First-principles data

orthorhombic lutetium osmium boride (LuOsB2) (space group Pnma); r2SCAN; volume 11.9 Å3/atom
orthorhombic rubidium manganese zirconium selenide (Rb2MnZrSe4) (space group Fddd); r2SCAN+rVV10; volume 33.3 Å3/atom
orthorhombic intermetallic SrCaAg10 (space group Pmmm); r2SCAN; volume 21.2 Å3/atom
orthorhombic intermetallic AuZn4Ga (space group Imma); r2SCAN; volume 15.4 Å3/atom